Compound & Symmetry & System & Functional & Remark & Result \\
\hline
TiNbN₂ & P4/mmm, tetragonal & +1.6% biaxial strain in the (001) plane, other dimensions held & vdW-DF-cx & doubtful & energy relative to the unstrained cell 11.66 meV/atom \\
HfTi3C3Si & R3m & +1% uniaxial strain along [0001] & PET-OMAD-S (machine-learned potential) & - & energy relative to the unstrained cell 1.097 meV/atom; uniaxial stress, positive in tension 2.864 GPa \\
Co₄AgRu₅ & P4/mmm, tetragonal & -1% uniaxial strain along [100] & SevenNet-0 (machine-learned potential) & - & energy relative to the unstrained cell 0.494 meV/atom; uniaxial stress, positive in tension -1.246 GPa \\
YScSe₂O₆F₂ & Pm, monoclinic & +1.6% biaxial strain in the (010) plane, other dimensions held & r2SCAN meta-GGA & - & energy relative to the unstrained cell 3.585 meV/atom; mean in-plane stress, positive in tension 2.719 GPa \\
TiRuSi & Pnma, orthorhombic & -1.5% biaxial strain in the (001) plane & CHGNet 0.3.0 (machine-learned potential) & - & energy relative to the unstrained cell 1.560 meV/atom; mean in-plane stress, positive in tension -0.965 GPa \\
Co₃GaAl₂In & C2/m, monoclinic & -4.5% biaxial strain in the (001) plane, other dimensions held & PET-OMat-S (machine-learned potential) & - & energy relative to the unstrained cell 67.97 meV/atom; mean in-plane stress, positive in tension -19.28 GPa \\
InGa₄P₄Sb & Imm2, orthorhombic & +2% biaxial strain in the (001) plane & DFT (PBEsol) & - & energy relative to the unstrained cell 5.912 meV/atom; mean in-plane stress, positive in tension 2.131 GPa \\
Nb5Te4 & I4/m & +3% uniaxial strain along [001], other dimensions held & r2SCAN meta-GGA & doubtful & energy relative to the unstrained cell 3.573 meV/atom \\
γ-TiCu & - & +0.75% shear strain between [110] and [001] & PET-MAD-S 1.6 (machine-learned potential) & - & energy relative to the unstrained cell 0.240 meV/atom; shear stress 0.694 GPa \\
HfTi₃Se₈ & C2/m, monoclinic & +1.5% biaxial strain in the (001) plane, other dimensions held & DFT (PBEsol) & - & energy relative to the unstrained cell 3.396 meV/atom; mean in-plane stress, positive in tension 1.818 GPa \\
In₂Al₂PAs₃ & Cmm2, orthorhombic & +1.5% biaxial strain in the (001) plane & MACE-MPA-0 (machine-learned potential) & - & energy relative to the unstrained cell 2.431 meV/atom; mean in-plane stress, positive in tension 1.020 GPa \\
HfSn₂ & Cmcm, orthorhombic & +4.5% shear strain between [001] and [010] & MACE-MPA-0 (machine-learned potential) & - & energy relative to the unstrained cell 7.954 meV/atom; shear stress 2.481 GPa \\
Ti2PSb & P63/mmc & +2% uniaxial strain along [11-20], other dimensions held & PET-OMat-S (machine-learned potential) & - & energy relative to the unstrained cell 4.050 meV/atom; uniaxial stress, positive in tension 3.464 GPa \\
SbSe₂ & C2/m, monoclinic & +3% biaxial strain in the (001) plane & rev-vdW-DF2 & - & energy relative to the unstrained cell 6.671 meV/atom; mean in-plane stress, positive in tension 1.211 GPa \\
V5Ir & Cmmm & +1.5% biaxial strain in the (100) plane & r2SCAN meta-GGA & doubtful & energy relative to the unstrained cell 5.236 meV/atom \\
CrB-type VB & Cmcm & -0.75% uniaxial strain along [100] & SevenNet-0 (machine-learned potential) & - & energy relative to the unstrained cell 0.348 meV/atom; uniaxial stress, positive in tension -1.583 GPa \\
BaZn2As2 & P-3m1 & +2% biaxial strain in the (0001) plane, other dimensions held & DFT-LDA & - & energy relative to the unstrained cell 8.299 meV/atom; mean in-plane stress, positive in tension 2.737 GPa \\
CaSn₄Se₅ & R3̄m, rhombohedral & +1.2% shear strain between [0001] and [11-20] & r2SCAN meta-GGA & - & energy relative to the unstrained cell 0.559 meV/atom; shear stress 0.546 GPa \\
CuBC4N4 & P-43m & -1% biaxial strain in the (110) plane & PET-OMat-S (machine-learned potential) & - & energy relative to the unstrained cell 0.452 meV/atom; mean in-plane stress, positive in tension -0.333 GPa \\
BN & F4̄3m, cubic & +2.4% shear strain between [110] and [001] & GFN1-xTB (tight binding) & - & energy relative to the unstrained cell 4.583 meV/atom; shear stress 10.40 GPa \\
HfCu₄Zn & F4̄3m, cubic & -1.5% uniaxial strain along [110], other dimensions held & PET-OMat-S (machine-learned potential) & - & energy relative to the unstrained cell 2.239 meV/atom; uniaxial stress, positive in tension -3.540 GPa \\
anatase (TiO₂) & - & +1.5% shear strain between [001] and [110] & r2SCAN meta-GGA & - & energy relative to the unstrained cell 0.419 meV/atom; shear stress 0.785 GPa \\
beta1-Ni₃Si & - & +1% biaxial strain in the (110) plane & MACE-MPA-0 (machine-learned potential) & - & energy relative to the unstrained cell 2.591 meV/atom; mean in-plane stress, positive in tension 3.789 GPa \\
MgBeZn₄S₆ & Cm, monoclinic & -2% uniaxial strain along [100] & PET-OMat-S (machine-learned potential) & - & energy relative to the unstrained cell 2.070 meV/atom; uniaxial stress, positive in tension -1.683 GPa \\
MoCoNi2Si5 & Imm2 & -1% biaxial strain in the (100) plane & PET-OMat-S (machine-learned potential) & - & energy relative to the unstrained cell 2.097 meV/atom; mean in-plane stress, positive in tension -2.403 GPa \\
27H-SiC & - & +1% biaxial strain in the (0001) plane & MACE-MPA-0 (machine-learned potential) & - & energy relative to the unstrained cell 3.738 meV/atom; mean in-plane stress, positive in tension 5.590 GPa \\
ScNi₃Ga₂ & P6₃/mmc, hexagonal & -3% uniaxial strain along [0001] & PET-OMat-S (machine-learned potential) & - & energy relative to the unstrained cell 5.931 meV/atom; uniaxial stress, positive in tension -4.700 GPa \\
Ti₂MnIr₂PdAl₂ & P4̄m2, tetragonal & +2.4% biaxial strain in the (001) plane & MACE-MPA-0 (machine-learned potential) & - & energy relative to the unstrained cell 4.266 meV/atom; mean in-plane stress, positive in tension 2.010 GPa \\
BaCF & C2/m, monoclinic & +3% shear strain between [100] and [010] & PET-MAD-S 1.6 (machine-learned potential) & - & energy relative to the unstrained cell 1.609 meV/atom; shear stress 0.752 GPa \\
YSc₃Pd₈Cu₄ & Immm, orthorhombic & +0.75% uniaxial strain along [001] & PET-OMat-S (machine-learned potential) & - & energy relative to the unstrained cell 0.313 meV/atom; uniaxial stress, positive in tension 0.878 GPa \\
Bi₂Te₃ & Fdd2, orthorhombic & +2% biaxial strain in the (100) plane & DFT (PBEsol) & - & energy relative to the unstrained cell 2.859 meV/atom; mean in-plane stress, positive in tension 0.661 GPa \\
Fe₃Ni & P2/m, monoclinic & -1% uniaxial strain along [100] & SevenNet-l3i5 (machine-learned potential) & - & energy relative to the unstrained cell 0.963 meV/atom; uniaxial stress, positive in tension -2.762 GPa \\